| Formula | Symmetry | Case | Theory | Remark | Relative total energy (P4/mmm phase taken as zero) [meV atom⁻¹] |
|---|---|---|---|---|---|
| NiPt | R-3m | - | LDA | doubtful: it includes the strain energy of another functional's geometry | 47.46 |
| Ba2ZrTiO6 | P4mm | - | rigid-ion Morse (force field) | - | 10.08 |
| Sr2HfTiO6 | P4mm | - | r²SCAN | doubtful: it includes the strain energy of another functional's geometry | 0.68 |
| LiCuH2 | R-3m | input structure in space group R-3m | r2SCAN+D3(BJ) | doubtful: it includes the strain energy of another functional's geometry | 7.79 |
| sodium lanthanum titanate | Fm-3m | - | PBE+U | doubtful: it includes the strain energy of another functional's geometry | 38.34 |
| Pb2SnHfO6 | R3m | - | PW91 | doubtful: it includes the strain energy of another functional's geometry | -29.69 |
| Sr2ZrTiO6 | Fm-3m | - | GGA-PBE | - | -12.21 |
| Pb2ZrTiO6 | R3m | - | r²SCAN | doubtful: it includes the strain energy of another functional's geometry | -47.94 |
| Ca2ZrTiO6 | Amm2 | - | rigid-ion Morse (force field) | doubtful: it relaxed to a cell whose proportions differ from the given one's by over 8% | -0.04 |
| CaSrSn2O6 | Amm2 | - | r2SCAN+D3(BJ) | doubtful: it includes the strain energy of another functional's geometry | -1.62 |
| NaBiTi2O6 | R3 | - | GGA-PBE | - | -48.94 |
| NiCu | P-6m2 | - | WC | doubtful: it includes the strain energy of another functional's geometry | -21.53 |
| LiInO2 | P63/mmc | - | GGA-PBEsol | - | -263.5 |
| Sr2SnTiO6 | P4/mmm | input structure in space group P4mm | SevenNet-l3i5 (machine-learned potential) | - | 0.00 |
| sodium bismuth sulfide | Fdd2 | - | r2SCAN+D3(BJ) | doubtful: it includes the strain energy of another functional's geometry | -67.73 |
| BaCaZr2O6 | Imm2 | - | rigid-ion Morse (force field) | - | -22.58 |